Computed values

With PBEsol (partly with r2SCAN force constants) + T-matrix and Boltzmann transport, we obtain for Fe on Si's site in 4H-SiC in P63mc (4H polytype, hexagonal (h) Si site, charge +2, 2 unpaired electrons, no free-carrier scattering, averaged over directions) (remark: the same calculation in r2SCAN missed its lab check on dopants that give free carriers; the defect's scattering is probably a little low; leaves out scattering by the defect's spin or reorientation; from a small supercell, whose images affect the defect strongly; sensitive to a small gap between the defect's levels) a 300 K lattice thermal conductivity at a defect density of 1E17 cm-3 of 425 W/m-K, a lattice component of the thermal conductivity at room temperature with 1 × 10¹⁸ defects per cm³ of 418 W/m-K, a κph (T = 300 K, n_def = 1 × 10¹⁹ cm⁻³) of 367 W/m-K, a κ_latt(300 K) at a defect concentration of 1×10²⁰ cm⁻³ of 221 W/m-K and a κ_lat(300 K) at a defect concentration of 1×10²¹ cm⁻³ of 95.9 W/m-K.